Calculated properties

Hf substituting for Ti at the unstable stacking fault for 1/3[-12-10] slip on (10-10) in Ti in P6_3/mmc was studied in DFT-r2SCAN (remark: this method probably overstates the magnetism), where its magnetic moment of the hafnium atom on the lattice site closest to the fault equals 0.01 Bohr magnetons and its magnetic moment of Hf far from the fault equals 0.00 Bohr magnetons.